InAl3N4 [Pm], +1% biaxial strain in the (001) plane | DFT (PBEsol) (remark: without LO-TO splitting) | ω<sub>max</sub>(Γ) 757 cm⁻¹
PtNi<sub>4</sub> [I4/mmm] | hybrid DFT (HSE06) | calculated energy gap 0.00 eV
MoAg [Pm-3m] | MACE-MPA-0 (machine-learned potential) | average volume per atom 17.1 Å^3/atom
Ba<sub>6</sub>Re<sub>2</sub>N<sub>6</sub>O [R-3], (0001) plane strained biaxially by -0.8% | SOGGA | total magnetic moment per atom 0.00 Bohr magnetons per atom
Ga6AlN2P5 [Cm] | PET-OMat-S (machine-learned potential) (remark: without LO-TO splitting) | ω<sub>max</sub>(Γ) 634 cm⁻¹
Ba<sub>2</sub>Ag<sub>4</sub>InGe<sub>3</sub> [P-4m2] | DFT (r2SCAN) | formation energy from the elements -0.31 eV/atom
Ni2InSn3 [P-4m2] | DFT (r2SCAN) | density of states N(E) averaged over approximately E<sub>F</sub> ± 0.4 eV 0.335 states/eV per atom | ΔE relative to the Pn-3m configuration 0.977 meV atom⁻¹
Ag<sub>7</sub>Co<sub>3</sub> [C2/m] | PET-OMat-S (machine-learned potential) | formation energy from the elements 0.17 eV/atom
TaRh<sub>2</sub>Al [P4/mmm], uniaxial [110] strain of -2% | hybrid DFT (HSE06) | average volume per atom 14.2 Å^3/atom
Mo<sub>5</sub>Co [Cmmm] | MACE-MPA-0 (machine-learned potential) (remark: without LO-TO splitting) | ω<sub>max</sub>(Γ) 211 cm⁻¹
CS<sub>2</sub> [P4<sub>2</sub>/mnm] | DFT (r2SCAN) (remark: doubtful: it includes the strain energy of another functional's geometry) | formation energy from the elements 0.22 eV/atom
SrNiSO<sub>6</sub> [P312], (0001) plane strained biaxially by +1% | DFT (r2SCAN) | electron band mass 2.73 m0